Calculated properties

Task: estimate the PBEsol result for Ba2TaSnO6 (P4/mmm) (at 8 GPa) (remark: without LO-TO splitting).
Answer: highest optical phonon frequency at Γ 652 1/cm

Q: What does r2SCAN give for HfAgNiCu intermetallic (#47)?
A: The mass density is 11.30 g/cc, the mean nearest-neighbor separation is 2.625 Å, the cell length a is 3.084 Å, the b is 4.250 Å, the lattice parameter c is 4.582 Å and the mean Ag-site bond distance (CN = 12) is 2.831 Å.

Q: What does PBEsol give for B19 RhMo?
A: The d_max from Rh to its first coordination shell is 2.757 Å.

Task: estimate the PBEsol result for HfNbGaC (hafnium niobium gallium carbide) (#164).
Answer: formation energy -0.7 eV atom⁻¹

Q: What does r2SCAN give for TaNbVW (F-43m)?
A: The electronic density of states near the Fermi level (within about 0.2 eV) is 1.157 states/eV per atom, the Fermi-surface average of vF is 5.205 10⁵ m/s, the unscreened plasma energy averaged over polarisation directions is 7.800 eV and the (ρλ)_avg over directions is 4.927 10⁻¹⁶ Ω m².

Q: What does HSE06 give for BaLa₂Pt intermetallic (#160)?
A: The formation energy is -0.6 eV atom⁻¹.

Q: What does PET-OMat-S (machine-learned potential) give for TiAlGe (P-62m) (remark: without LO-TO splitting)?
A: The highest optical phonon frequency at Γ is 331 1/cm.

Task: estimate the HSE06 result for ZrSc₂Fe₃Pt₆ intermetallic (#12).
Answer: calculated band gap 0.0 eV

Q: What does PET-OMAD-S+D3(BJ) (machine-learned potential) give for Au2Al2SSe3 (C2)?
A: The lowest zone-centre optic mode frequency (negative when imaginary) is 49.17 1/cm.

Q: What does vdW-DF2 give for NbZrW intermetallic (#74)?
A: The atomic volume is 21 Å3/atom.

Q: What does HSE06 give for AgCdVSO3 (P1) (on the lattice of AgZnVSO3)?
A: The calculated minimum direct energy gap is 2.897 eV.

Task: estimate the r²SCAN+rVV10 result for CsCu3S2 (C2/m) (on the lattice of TlCu3S2).
Answer: calculated minimum direct energy gap 1.049 eV

Q: What does PBEsol give for LiCsTeBr₅Cl (#1)?
A: The bulk modulus B0 is 11 GPa.

Task: estimate the PET-MAD-S 1.6 (machine-learned potential) result for TaWMo2P4 (Pmm2).
Answer: formation energy -0.7 eV atom⁻¹

Q: What does vdW-DF3-opt1 give for AlLaCN₂O₂ (#156)?
A: The hole effective mass (harmonic mean over directions) is 1.655 m0.

Q: What does PET-MAD-S 1.6 (machine-learned potential) give for Ag₃TiF₇ (silver titanium fluoride) (#160)?
A: The atomic volume is 13 Å3/atom.